Formula	Symmetry	Case	Functional	Calculated maximum gap around the Fermi energy [eV]	Calculated gap between the highest occupied and lowest unoccupied levels [eV]
MgCdHg6S8	P-42m	neutral Cd-on-Hg antisite (site 1 of 3), 32-atom cell	N12-SX	1.208	1.208